Formula	Space group	Case	Method	Result
tetragonal Sc3Cu2Zn	P4/mmm, no. 123	Pd atom occupying a Cu lattice site, 12.5% Pd	MS-PBEl	DOS within ~0.4 eV of EF 0.698 states/eV per atom
monoclinic ordered Sn0.25Si0.75	Pm, no. 6	-	HSE06	DOS within ~0.4 eV of EF 0.064 states/eV per atom
monoclinic CsSnSb	C2/m, no. 12	-	r2SCAN+SOC	DOS within ~0.4 eV of EF 0.151 states/eV per atom
cubic LaScAl4	F-43m, no. 216	-	HSE06	DOS within ~0.4 eV of EF 0.482 states/eV per atom
cubic BaPt4In	F-43m, no. 216	neutral antisite In on the Pt sublattice, 24-atom cell	r²SCAN	DOS within ~0.4 eV of EF 0.321 states/eV per atom
orthorhombic TaW3Mo4	Pmmm, no. 47	Re atom occupying a W lattice site (site 2 of 2), 1 in 12	r²SCAN	DOS within ~0.4 eV of EF 0.449 states/eV per atom
tetragonal Ca2InBiN	P4/mmm, no. 123	neutral N vacancy, 30-atom cell	LDA	DOS within ~0.4 eV of EF 0.189 states/eV per atom
tetragonal NbWMo6	P4/mmm, no. 123	-	OFR2	DOS within ~0.4 eV of EF 0.516 states/eV per atom
tetragonal MgV2O4	I4_1/amd, no. 141	Cu atom occupying a vanadium lattice site, 1 in 8	r²SCAN	DOS within ~0.4 eV of EF 0.393 states/eV per atom; spin polarisation in the vicinity of the Fermi level -1.59 %; cell spin magnetic moment 0.132 Bohr magnetons; maximum local spin moment 1.584 Bohr magnetons
tetragonal ZrAuAl2	P4/mmm, no. 123	neutral antisite Al on the Au sublattice, 32-atom cell	r2SCAN+D3(BJ)+SOC	DOS within ~0.4 eV of EF 0.344 states/eV per atom
tetragonal LaAu5Ga2Sn	P4/mmm, no. 123	-	HISS	DOS within ~0.4 eV of EF 0.324 states/eV per atom
tetragonal ScHf3Ir12	P4/mmm, no. 123	neutral H interstitial, 32-atom cell	PBEsol	DOS within ~0.4 eV of EF 0.762 states/eV per atom
trigonal La3Sb2S	P-3m1, no. 164	-	PBEsol	DOS within ~0.4 eV of EF 0.357 states/eV per atom
hexagonal Ta2NbMoSe8	P-6m2, no. 187	Bi atom occupying a Ta lattice site, 16.7% Bi	HSE06	DOS within ~0.4 eV of EF 0.383 states/eV per atom
WRu2Zn	Fm-3m	neutral W vacancy, 32-atom cell	r²SCAN	DOS within ~0.4 eV of EF 0.490 states/eV per atom
monoclinic Zr3V2C5	C2/m, no. 12	neutral antisite Zr on the vanadium sublattice, 30-atom cell	HSE06	DOS within ~0.4 eV of EF 0.265 states/eV per atom
hexagonal LaCu4Ga6	P-6m2, no. 187	Cd atom occupying a Ga lattice site (12-fold site), 1 in 18	PBEsol	DOS within ~0.4 eV of EF 0.318 states/eV per atom
orthorhombic AlIn2Sb3	Imm2, no. 44	-	HSE06	DOS within ~0.4 eV of EF 0.274 states/eV per atom; E_mix (ref. InSb and AlSb, both Cmcm) 25.94 meV/atom
hexagonal La2Cu3Si	P6_3/mmc, no. 194	-	HSEsol	DOS within ~0.4 eV of EF 0.324 states/eV per atom
tetragonal Ni6GeTe2	I4mm, no. 107	S atom occupying a Te lattice site (8-fold site), 1 in 8	r²SCAN	DOS within ~0.4 eV of EF 0.625 states/eV per atom
orthorhombic ordered Sn0.5Ge0.5Te	Cmcm, no. 63	-	revTPSS	DOS within ~0.4 eV of EF 0.262 states/eV per atom
monoclinic RhNiCu2Al4	C2, no. 5	-	r2SCAN+rVV10	DOS within ~0.4 eV of EF 0.302 states/eV per atom
monoclinic Zr8NO3	C2/m, no. 12	neutral Zr vacancy (site 1 of 3), 36-atom cell	r²SCAN	DOS within ~0.4 eV of EF 0.498 states/eV per atom
orthorhombic tungsten diphosphide	Cmc2_1, no. 36	Li atom occupying a W lattice site, 12.5% Li	r²SCAN	DOS within ~0.4 eV of EF 0.235 states/eV per atom